Calculated properties

* La3Zn3Ge2SbO14 (space group P321, no. 150): DFT-r2SCAN bulk over shear modulus 3.05, longitudinal sound speed 5.41 km/s, transverse sound speed 2.58 km/s, mean sound speed 2.90 km/s, Debye temperature 361 K, minimum lattice thermal conductivity 1.0 W/(m K)
* Zr2SeS3 (space group C2/m, no. 12): r²SCAN+rVV10 elastic constant (C44) 31.0 GPa, elastic constant (C55) 34.7 GPa, elastic constant (C66) 25.6 GPa, elastic constant (C15) -18.8 GPa, elastic constant (C25) -9.0 GPa, elastic constant (C35) -30.8 GPa
* TmNiIn (space group P-62m): DFT-r2SCAN electrons per atom (filled shells, In 5p) 2.4, band centre from the Fermi level (filled shells, In 5p) -2.62 eV
* KAg2MoBr8 (space group P-1, no. 2): r²SCAN+U+rVV10 net magnetic moment 0.2 μB/atom